DFT results

| formula | space group | system | theory | lowest optical phonon at the zone centre (negative if imaginary) [cm⁻¹] |
|---|---|---|---|---|
| CsRbHg4As2 | Pmm2 | - | PBEsol | 21.99 |
| Nb5Mo4 | P-3m1, No. 164 | - | PBEsol | 128.5 |
| RaBi2O6 | P-31m, No. 162 | - | PET-MAD-S 1.6 (machine-learned potential) | 83.75 |
| Cd3Hg2Se4Te | R3m, No. 160 | - | PBEsol | 18.59 |
| NbV5C3 | P31m, No. 157 | - | PBEsol | 203.5 |
| C34H28N4 | C2/m, No. 12 | pressure: 6 GPa | rVV10 | -89.59 |
| NbAlMo6 | P4/mmm | - | PET-OMat-S (machine-learned potential) | 126.1 |
| NbMo5 | P-3m1, No. 164 | - | PBEsol | 194.5 |